{"formula": "N on O's site in amorphous Ga2O3", "case": "at an O site originally bonded to Ga at 1.82 Å, Ga at 1.87 Å, Ga at 2.16 Å", "xc": "DD-PBE0", "remark": "a learned potential made the glass; not checked against measurements, and a related check on crystals missed; a single hole may be bound too weakly; one site in one model", "effective two-electron correlation energy (U_eff) [eV]": -0.19}
{"formula": "reaction RuCp2* → Ru(cyclo[CCHCHCHCH])(Cp)* + H* on Ru/Si-terminated CsCl-type RuSi(110)", "xc": "rev-vdW-DF2", "remark": "this method puts whole depositions too far uphill", "ΔE of reaction with adsorbates at infinite separation [eV]": -0.98}
{"formula": "Sc3MgRu2", "sg": "P4/mmm, tetragonal", "xc": "RPBE", "remark": "not checked against measurements", "ρ₀λ product along a (constant mean free path approximation) [×10⁻¹⁶ Ω m²]": 13.2, "ρ₀λ product along c (constant mean free path approximation) [×10⁻¹⁶ Ω m²]": 11.0, "direction-averaged ρ₀λ product (constant mean free path approximation) [×10⁻¹⁶ Ω m²]": 12.4}
{"formula": "electrochemical reduction of [AuCl2(H2O)2]⁺(aq) by 2 e⁻ to give [AuCl2]⁻(aq) with loss of 2 H2O", "xc": "PBE0-D3(BJ)/SMD//B3LYP-D4 with 12 explicit outer waters", "remark": "the method's mean absolute error on like measurements is 0.19 V", "standard redox potential (vs. SHE) [V]": 1.41}
{"formula": "copper (Cu)", "sg": "Fm-3m, cubic", "case": "close-packed B-type step (triangular microfacet) on the (111) surface, vicinal model: unreconstructed (221), single-height steps, terrace width = 7.3 Å", "xc": "DFT-PBEsol", "reduction in step energy per period due to relaxation [meV]": 42, "number of extra broken bonds per step period relative to the terraces (3.03 Å cutoff)": 2, "period along the step edge [Å]": 2.52, "step height [Å]": 2.06}
{"formula": "P-4m2 Si3Ge doped with 1.5×10²¹ cm⁻³ Sn (12.5% of the Ge sites)", "case": "chemically ordered alloy, periodic neutral impurities, r2SCAN lattice of the undoped host, spin-orbit coupling neglected", "xc": "DFT-r2SCAN", "remark": "not checked against measurements", "EV(doped) − EV(undoped) with the host cores aligned [eV]": 0.054, "unfolded spectral weight of the valence band maximum [%]": 97, "Sn share of the VB edge [%]": 7.0, "doping-induced conduction band edge shift (aligned at the host cores) [eV]": -0.016, "Bloch spectral weight of the CB edge [%]": 98, "Sn character at the bottom of the conduction band [%]": 6.0}
{"formula": "amorphous InZnO_x (In/Zn = 1/1)", "case": "Zn atom (neighbours O at 1.93, 1.94, 2.05 and 2.05 Å; H at 1.87 Å; nearest metal Zn at 2.85 Å; 1.87 Å from the defect) at interstitial H (charge 0; as H on metal; nearest metals Zn at 1.7 Å, Zn at 1.9 Å, Zn at 2.5 Å, Zn at 3.1 Å and Zn at 3.1 Å)", "xc": "DFT-r2SCAN", "remark": "a learned potential made the glass; the structure isn't a minimum in HSE06; this form is never the stable one in HSE06", "s-channel spin population in the atom's projector augmented-wave sphere [electrons]": -0.009, "p spin population ρp inside the atom's PAW sphere [electrons]": -0.001, "net spin of d character in the atom's projector augmented-wave sphere [electrons]": 0.052}
{"formula": "H-passivated Si(001)-(2×1) with +3.0% biaxial in-plane strain", "case": "reaction PH3(g) + H* → PH2* + H2(g) (exchange with a surface group; the two bonds swap partners) at a surface Si atom, 2.51 nm² supercell", "xc": "RPBE//r2SCAN+rVV10", "remark": "not checked against measurements", "E_ads before reaction (negative = bound) [eV]": 0.19, "ΔE_rxn from the separated reactants to the separated products [eV]": -0.06, "energy of the adsorbed products relative to the separated reactants, before desorption [eV]": -0.06, "desorption energy of the gaseous product [eV]": -0.01}
{"formula": "IGZO (InGaZnO4)", "sg": "P2/m, monoclinic", "case": "(Li_Zn–N_O) defect complex, Ga and Zn ordered in rows, charge -1, spin 1/2, on the O site with 2 Ga and 2 Zn at a mean 2.03 Å, about Cs symmetry, nucleus: O with 1 Ga at 2.00 Å and 3 In at 2.19 to 2.21 Å, 2.79 Å from the atom with the most spin, mean of 2 alike", "xc": "DFT-HSE06", "p contribution to the site's PAW-sphere spin magnetisation [electrons]": 0.019}
{"formula": "the gas-phase dissociative ionization e⁻ + SiF3(NEt2) → SiF3⁺ + NEt2 + 2 e⁻", "xc": "r2SCAN-D4//ωB97X-D3(BJ)", "remark": "not checked against measurements", "thermodynamic threshold energy at 0 K [eV]": 13.39}
{"formula": "Ta4Cl16F4(s)", "case": "molecular solid, I-4, 1 f.u. per primitive cell", "xc": "rev-vdW-DF2", "Ta-Cl bond length (avg.) [Å]": 2.292, "Ta-F bond length (avg.) [Å]": 2.092, "shortest Cl···Cl contact between neighboring molecules [Å]": 3.51, "minimum intermolecular Cl–F distance [Å]": 4.36, "minimum intermolecular Ta–Cl distance [Å]": 4.32}
{"formula": "Sr2Nb5O9", "sg": "P4/mmm, tetragonal", "case": "r²SCAN geometry", "xc": "LAK", "specific Sharvin conductance, (001) plane [×10¹⁵ S/m²]": 0.0705, "specific Sharvin conductance, (100) plane [×10¹⁵ S/m²]": 0.311, "specific Sharvin conductance, (110) plane [×10¹⁵ S/m²]": 0.287, "specific Sharvin conductance, (101) plane [×10¹⁵ S/m²]": 0.294, "specific Sharvin conductance, (111) plane [×10¹⁵ S/m²]": 0.281}
{"formula": "molybdenum interstitial in amorphous SiBCN with 8% hydrogen", "case": "defect charge +1, ensemble average over cells", "xc": "DFT-r2SCAN", "remark": "the glass is a bond-switching model; the guest binds to a flaw of the glass in some cells", "Q_Bader(Mo) at the initial minimum of the migration path [e]": 1.37, "total magnetic moment in the initial state of migration [Bohr magnetons]": 1.7, "d_min(Mo–X), X = any atom, migration initial state [Å]": 2.01, "glass strain energy at the initial minimum of the migration path [eV]": 3.10}
{"formula": "polar orthorhombic (Pca21) ZrO2 with Y on 6.25% of the cation sites and Ta on 6.25% of the cation sites", "case": "(001) film at +2% biaxial strain, one quasi-random Zr28Y2Ta2O64 cell, uniform polarization reversal with oxygen crossing the cation planes, through Pbcm", "xc": "DFT (LDA)", "remark": "not checked against measurements", "energy barrier for polarization reversal [meV per formula unit]": 127.4, "energy difference between the reversed and initial states at fixed dopant positions [meV per formula unit]": -0.5, "Psp (half the switching charge along c) [μC/cm2]": 67.9}
{"formula": "amorphous SiO2 with 4.1 OH per nm²", "case": "reaction O-H* + (O)2WF4* → (O)3WF3* + HF (later ligand exchange; following O-H* + WF6 → O-WF5* + HF and then O-H* + O-WF5* → (O)2WF4* + HF; the grafted W is bonded to two O of the surface), 1.45 nm² cell", "xc": "transition-state theory on ωB97M-V//r2SCAN+rVV10", "remark": "r2SCAN+rVV10 missed its lab check on barriers; a higher saddle may lie on the way; may be largely strain; one patch of a glass that a learned potential made", "log10(k/s⁻¹) at 100 °C": -14.3, "log10(k/s⁻¹) at 200 °C": -8.8, "log10(k/s⁻¹) at 300 °C": -5.2, "log10(k/s⁻¹) at 400 °C": -2.7}
{"formula": "gas-phase reaction TiCl(OiPr)3 → TiCl(OiPr)2 + OiPr", "xc": "a collision-limit estimate on ωB97M(2)//PBE0-D3(BJ)", "remark": "not checked against measurements", "upper-limit estimate of log10(k∞ / s⁻¹) at T = 200 °C": -25.2, "upper-limit estimate of log10(k∞ / s⁻¹) at T = 300 °C": -17.3, "upper-limit estimate of log10(k∞ / s⁻¹) at T = 400 °C": -11.7}